DFT results

1. ordered AgSn0.5Si0.5Te2 [Fmm2], (001) surface, half a layer of Ag termination above 2 Te, from the bulk band edges: r2SCAN+rVV10 E_vac − E_VBM 4.88 eV
2. AgCdInS3 [Cm], missing In atom: r2SCAN+rVV10 with HSE06 band edges (remark: further charges may be stable) ε(+/-) − Ev 0.52 eV, Ec − ε(+/-) 0.73 eV
3. Zr4PSe5 [C2/m], neutral missing Se atom, 4i site at (0.33, 0, 0.67), Se-rich conditions: DFT-r2SCAN formation energy of the unrelaxed defect 3.44 eV, change in total magnetic moment 0.0 μ_B
4. TeSe5 [C2], self-trapped hole (STH): r2SCAN+rVV10 (remark: no self-trapped carrier was found) trapping energy E_trap 0.00 eV
5. MoSe0.233Te1.767 [P63/mmc], random alloy: DFT-HSE06 calculated energy band gap 1.23 eV
6. MgSi2B12 [Pnma], N dopant on a Si site, crystallographic site 4c, frac. coords. [0.08, 0.25, 0.87]: r2SCAN with HSE06 band edges number of unpaired electrons (q = +1) 0.00, number of unpaired electrons (q = 0) 1, number of unpaired electrons (q = -1) 0.00
7. Ga2S3 [Imm2], F on S's site, site 2a at 0 0 0.24, in the growth that favours it most: r2SCAN with HSE06 band edges defect formation energy at the valence band maximum (q = +1) -0.43 eV, defect formation energy at the valence band maximum (q = 0) 1.15 eV, defect formation energy at the valence band maximum (q = -1) 2.73 eV, defect formation energy at the valence band maximum (q = -2) 5.35 eV, defect formation energy at the valence band maximum (q = -3) 7.75 eV
8. KNaNdTaO5 [P4/nmm], N dopant on an O site, crystallographic site 2c, frac. coords. [0.25, 0.25, 0.97]: r2SCAN with HSE06 band edges number of unpaired electrons (q = +2) 1, number of unpaired electrons (q = +1) 0.00, number of unpaired electrons (q = 0) 1, number of unpaired electrons (q = -1) 0.00